According to r²SCAN, PdCuAuIn in F-43m, cubic has a ratio of absorption cross-section to particle volume for a small sphere suspended in water at wavelengths of 400 to 700 nm of 33 μm²/μm³ and a ratio of absorption cross-section to particle volume for a small sphere suspended in water at wavelengths of 700 to 1350 nm of 0.77 μm²/μm³.

According to r²SCAN, Zr4SnC2S in P-6m2 has a ratio of absorption cross-section to particle volume for a small sphere suspended in water at wavelengths of 400 to 700 nm of 17 μm²/μm³ and a ratio of absorption cross-section to particle volume for a small sphere suspended in water at wavelengths of 700 to 1350 nm of 5.6 μm²/μm³.